Simulation summary

Crystal & Symmetry & Theory & Cell volume per atom [Å³/atom] \\
\hline
cubic MnNi$_2$ & No. 227 & PBE & 12.1 \\